Computed values

* La3YO8 (Cm), at the lattice parameters of YLu3O8: hybrid DFT (HSE06) calculated band gap 5.17 eV